Calculated properties

## SrCa3Cu4 [P3m1]
r²SCAN+rVV10 results
Cu–Cu nearest-neighbor distance: 2.41 Å
Ca–Cu nearest-neighbor distance: 3.01 Å
Sr–Cu nearest-neighbor distance: 3.17 Å

## rhombohedral BePbTl2Cl6 [R3]
r²SCAN+rVV10 results
computed SOC-corrected minimum direct gap: 3.85 eV